First-principles data

## SrP3 [C2/m]
HSE06 + SOC results
undoped Seebeck coefficient along the best-conducting direction at room temperature: 144 μV/K
undoped Seebeck coefficient along the best-conducting direction at 600 K: 160 μV/K
undoped Seebeck coefficient along the best-conducting direction at 900 K: 146 μV/K
Seebeck coeff. (intrinsic, 2nd most conductive direction, 300 K): -295 μV/K
Seebeck coeff. (intrinsic, 2nd most conductive direction, 600 K): -191 μV/K
Seebeck coeff. (intrinsic, 2nd most conductive direction, 900 K): -149 μV/K

## ZnP2 [Pna21]
r²SCAN results
formation energy: -0.3 eV per atom
expt.: ZnP2 (phase not stated): formation enthalpy = -101.7 kJ/mol (298 K, relative to white phosphorus)

## Te2SO7 [Pmn21], electrons
r2SCAN + SOC results
thermopower at room temperature for a doping level of 1e+18 cm⁻³: -601 μV/K
thermopower at room temperature for a doping level of 1e+19 cm⁻³: -404 μV/K
thermopower at room temperature for a doping level of 1e+20 cm⁻³: -221 μV/K
thermopower at room temperature for a doping level of 1e+21 cm⁻³: -88 μV/K

## SrAgAs [P63/mmc]
r²SCAN results
coefficient of thermal expansion (CTE) in the a direction at room temperature: 14.0 ×10⁻⁶ K⁻¹
α_b (300 K): 14.0 ×10⁻⁶ K⁻¹
lattice thermal expansion coefficient (1/c)(dc/dT) at room temperature: 18.9 ×10⁻⁶ K⁻¹

## BaTa2O6 [Pbam], electrons
HSE06 + SOC results
thermopower at room temperature for a doping level of 1e+18 cm⁻³: -587 μV/K
thermopower at room temperature for a doping level of 1e+19 cm⁻³: -389 μV/K
thermopower at room temperature for a doping level of 1e+20 cm⁻³: -197 μV/K
thermopower at room temperature for a doping level of 1e+21 cm⁻³: -64 μV/K

## βII-Li2MnSiO4, at 300 K
r2SCAN+U results
median group speed of heat-carrying modes in the direction of poorest heat conduction: 2.5 km/s
median relaxation time of heat-carrying phonons along the lowest-κ direction: 18 ps

## Cd2P3Cl [C2/c], at 600 K
r²SCAN results
intragrain lattice thermal conductivity along a for a grain size of 100 nm: 0.80 W/m·K
single-grain lattice thermal conductivity κ_l (b axis, 100 nm grain): 0.59 W/m·K
intragranular κ_lat along the c axis (grain size 100 nm): 0.92 W/m·K

## BaMgB2O5 [P21/c], at 300 K
r²SCAN results
intragrain lattice thermal conductivity along a for a grain size of 100 nm: 1.1 W/m·K
single-grain lattice thermal conductivity κ_l (b axis, 100 nm grain): 1.9 W/m·K
intragranular κ_lat along the c axis (grain size 100 nm): 1.4 W/m·K

## ZnCN2 [I-42d]
r²SCAN results
average on-site force constant of Zn: 164 N/m
average on-site force constant of C: 898 N/m
average on-site force constant of N: 537 N/m

## TlTbS2 [R-3m], holes
r2SCAN + SOC results
maximum power factor divided by relaxation time at 900 K with a Seebeck coefficient magnitude of at least 100 μV/K: 14 ×10¹⁰ W/(m K² s)

## SrSbSe2F [P4/nmm], holes
r2SCAN + SOC results
remark: The undoped crystal's own electrons and holes change the coefficient by 10 μV/K or more up to 10¹⁹ per cm³ at 300 K, up to 10¹⁹ at 600 K and up to 10²⁰ at 900 K, and the second set's often at heavier doping and lower temperature too. Those values, of which some even have their sign reversed, hang on the gap, and on giving electrons and holes the same relaxation time. r2SCAN usually makes a gap too narrow. HSE06 gives these bands a gap of 0.06 eV
thermopower at 600 K for a doping level of 1e+18 cm⁻³: 5 μV/K
thermopower at 600 K for a doping level of 1e+19 cm⁻³: 36 μV/K
thermopower at 600 K for a doping level of 1e+20 cm⁻³: 74 μV/K

## TmCuB5O10 [Ibam]
r2SCAN and HSE06 results
static ε_r: 7

## CuIrSiS4 [Imma]
r²SCAN results
rms displacement of Cu along the a axis at 298 K: 0.086 Å
rms displacement u_rms of Cu along [010] at T = 298 K: 0.099 Å
298 K rms displacement ⟨u_c²⟩^(1/2) of copper atoms: 0.093 Å
rms displacement of Ir along the a axis at 298 K: 0.055 Å
rms displacement u_rms of Ir along [010] at T = 298 K: 0.052 Å
298 K rms displacement ⟨u_c²⟩^(1/2) of iridium atoms: 0.053 Å

## cubic perovskite RbMgF3 [Pm-3m], electrons
r2SCAN + SOC results
thermopower at 900 K for a doping level of 1e+18 cm⁻³: -541 μV/K
thermopower at 900 K for a doping level of 1e+19 cm⁻³: -344 μV/K
thermopower at 900 K for a doping level of 1e+20 cm⁻³: -161 μV/K

## CuInMo2O8 [C2/c]
r²SCAN results
rms displacement of Cu along the a axis at 298 K: 0.096 Å
rms displacement u_rms of Cu along [010] at T = 298 K: 0.112 Å
298 K rms displacement ⟨u_c²⟩^(1/2) of copper atoms: 0.082 Å
rms displacement of In along the a axis at 298 K: 0.069 Å
rms displacement u_rms of In along [010] at T = 298 K: 0.078 Å
298 K rms displacement ⟨u_c²⟩^(1/2) of indium atoms: 0.075 Å

## ordered BeSiAs0.5P1.5 [C2], at 600 K
r²SCAN results
frequency at 50% cumulative lattice thermal conductivity: 86 cm-1
frequency at 90% cumulative lattice thermal conductivity: 183 cm-1